Calculations on Ti3MgC (#221) with DFT-PBEsol yield a density of states within about 0.2 eV of the Fermi energy of 0.592 states/eV per atom, an isotropic shear modulus μ (Hill approximation) of 104.4 GPa, a Hill-averaged Young's modulus of 251.2 GPa, a C11 of 305.5 GPa, a C12 of 58.92 GPa and a C44 of 93.37 GPa. With DFT-HSE06, we obtain for ordered ZrS1.5Te0.5 (#156) a density of states within about 0.2 eV of the Fermi energy of 0.144 states/eV per atom. With DFT-r2SCAN, we obtain for TaNbCo6 (Fm-3m) (+1% biaxial strain in the (110) plane) a density of states within about 0.2 eV of the Fermi energy of 0.727 states/eV per atom, an E_strain of 3.948 meV per atom and an average in-plane stress (tensile positive) of 5.273 GPa. Calculations on ordered Sn0.5Ge0.5N (#194) with OFR2 yield a density of states within about 0.2 eV of the Fermi energy of 0.086 states/eV per atom. With DFT-PBEsol, we obtain for Cu3In2 (C2/m) a density of states within about 0.2 eV of the Fermi energy of 0.298 states/eV per atom, a free-carrier plasma energy averaged over all directions of 8.534 eV and an orientation-averaged ρλ product of 8.402 10⁻¹⁶ Ω m². With HSE06+D3(BJ), we obtain for Cu2VTeS3 (Cm) a density of states within about 0.2 eV of the Fermi energy of 0.336 states/eV per atom. With r2SCAN-L, we obtain for Sc2NiSb (Amm2) a density of states within about 0.2 eV of the Fermi energy of 0.578 states/eV per atom and a Fermi velocity averaged over the Fermi surface of 2.902 10⁵ m/s. With DFT (LDA), we obtain for WRuNi2 (#123) a density of states within about 0.2 eV of the Fermi energy of 0.689 states/eV per atom and a ΔE relative to I-4m2 of 7.29 meV per atom. With DFT-r2SCAN, we obtain for Sc3CuAl3Si2 (P-62m) a density of states within about 0.2 eV of the Fermi energy of 0.479 states/eV per atom. Calculations on CuAgHgSnSe2Te2 (#5) ((010) plane strained biaxially by +1.6%) with DFT-r2SCAN yield a density of states within about 0.2 eV of the Fermi energy of 0.076 states/eV per atom, an E_strain of 2.015 meV per atom and an average in-plane stress (tensile positive) of 0.677 GPa. Calculations on AgAl4 (#166) (at the lattice parameters of CoAl4) with DFT-PBEsol yield a density of states within about 0.2 eV of the Fermi energy of 0.321 states/eV per atom. Calculations on Hf2InC (#160) with r2SCAN-L yield a density of states within about 0.2 eV of the Fermi energy of 0.236 states/eV per atom and a Fermi velocity averaged over the Fermi surface of 6.264 10⁵ m/s. With WC, we obtain for V7Re (#139) a density of states within about 0.2 eV of the Fermi energy of 1.393 states/eV per atom. With r2SCAN-L, we obtain for TiCo2Ni (#123) a density of states within about 0.2 eV of the Fermi energy of 0.743 states/eV per atom, a Fermi velocity averaged over the Fermi surface of 2.630 10⁵ m/s, a spin polarization near EF of -81.55 % and a maximum spin magnetic moment on a single atom of 1.100 μ_B. Calculations on Ba2ScZrO6 (#225) with DFT-PBEsol yield a density of states within about 0.2 eV of the Fermi energy of 0.718 states/eV per atom, an isotropic shear modulus μ (Hill approximation) of 77.27 GPa, a Hill-averaged Young's modulus of 196.1 GPa, a VRH Poisson's ratio of 0.269, a longitudinal acoustic velocity (polycrystalline average) of 6.481 km s⁻¹ and a vt (polycrystal) of 3.645 km s⁻¹. With DFT-r2SCAN, we obtain for TlAu2Sb (#6) a density of states within about 0.2 eV of the Fermi energy of 0.350 states/eV per atom. With DFT-r2SCAN, we obtain for In2S (#63) ((001) plane strained biaxially by -1.5%) a density of states within about 0.2 eV of the Fermi energy of 0.192 states/eV per atom and an average in-plane stress (tensile positive) of -2.141 GPa. Calculations on Pb5C2Ge3 (#160) (P = 4 GPa) with DFT-PBEsol yield a density of states within about 0.2 eV of the Fermi energy of 0.225 states/eV per atom. Calculations on Y2Rh (#225) with AM05+SOC yield a density of states within about 0.2 eV of the Fermi energy of 0.969 states/eV per atom and a Fermi velocity averaged over the Fermi surface of 4.181 10⁵ m/s. Calculations on NbCu3 (#221) with DFT-PBEsol yield a density of states within about 0.2 eV of the Fermi energy of 1.723 states/eV per atom and a Fermi velocity averaged over the Fermi surface of 2.037 10⁵ m/s. Calculations on CsMnSe2 (#119) with DFT-r2SCAN yield a density of states within about 0.2 eV of the Fermi energy of 0.526 states/eV per atom, a Fermi velocity averaged over the Fermi surface of 2.763 10⁵ m/s, a spin polarization near EF of 100 % and a maximum spin magnetic moment on a single atom of 4.086 μ_B. With vdW-DF-cx, we obtain for CaAg2InS4 (#121) a density of states within about 0.2 eV of the Fermi energy of 0.152 states/eV per atom. With DFT-PBEsol, we obtain for Hf2CS MAX phase a density of states within about 0.2 eV of the Fermi energy of 0.180 states/eV per atom. Calculations on Lu3Zr (Pm-3m) (on the lattice of Sc3Zr) with rev-vdW-DF2 yield a density of states within about 0.2 eV of the Fermi energy of 1.076 states/eV per atom and a Fermi velocity averaged over the Fermi surface of 3.322 10⁵ m/s. With r2SCAN+D3(BJ), we obtain for ZrMoS3Te (#156) (remark: doubtful: two programs disagree under rVV10) a density of states within about 0.2 eV of the Fermi energy of 0.344 states/eV per atom and a maximum spin magnetic moment on a single atom of 0.326 μ_B. With PBEsol+SOC, we obtain for Co2FePd5 (#139) a density of states within about 0.2 eV of the Fermi energy of 0.991 states/eV per atom, a maximum spin magnetic moment on a single atom of 3.186 μ_B and a maximum magnitude of the site-projected orbital moment of 0.110 μ_B. With BLYP, we obtain for TaNb6Ag (#200) (remark: doubtful: the average over energy may be far from the value at the Fermi level itself, and can even change the other way) a density of states within about 0.2 eV of the Fermi energy of 1.490 states/eV per atom. Calculations on NbTa2 (#227) (at the lattice parameters of ZrTa2) with DFT (LDA) yield a density of states within about 0.2 eV of the Fermi energy of 1.292 states/eV per atom. Calculations on NbRu3 (#194) (at the lattice parameters of VRu3) with DFT-PBEsol yield a density of states within about 0.2 eV of the Fermi energy of 1.207 states/eV per atom. With DFT-r2SCAN, we obtain for Pt7Ni2 (P-31m) (at 7.5 GPa) a density of states within about 0.2 eV of the Fermi energy of 0.877 states/eV per atom, a spin polarization near EF of -29.31 % and a maximum spin magnetic moment on a single atom of 1.197 μ_B. With rVV10, we obtain for VS2 (R-3m) (+1.6% biaxial strain in the (0001) plane, other dimensions held) a density of states within about 0.2 eV of the Fermi energy of 0.533 states/eV per atom, a Fermi velocity averaged over the Fermi surface of 2.999 10⁵ m/s, a spin polarization near EF of 2.12 %, a maximum spin magnetic moment on a single atom of 0.620 μ_B, an E_strain of 2.231 meV per atom and an average in-plane stress (tensile positive) of 1.718 GPa. Calculations on TaPt2 (Cmcm) (-1.5% uniaxial strain along [100]) with optB88-vdW yield a density of states within about 0.2 eV of the Fermi energy of 0.417 states/eV per atom, an E_strain of 4.042 meV per atom and an applied uniaxial stress (σ > 0 for tension) of -5.403 GPa.